DD-PBE0 on HSE06 geometries predicts that a defect pair of a Cl substitutional on O and F in an interstitial position (Cl_O–Fᵢ) in monoclinic zirconium(IV) oxide (P2₁/c, No. 14) (charge -1, spin 1/2, on the O site with 3 Zr at a mean 2.09 Å, about C1 symmetry, nucleus: Zr with 7 O at 2.04 to 2.35 Å and 1 Cl at 3.26 Å, 4.01 Å from the atom with the most spin) (remark: hardly checked against measurements for such a metal; the orbital term is left out, and may be large; the isotropic part lacks core polarization) has an axial ⁹¹Zr hyperfine coupling b (A∥ = a + 2b) of 0.90 MHz.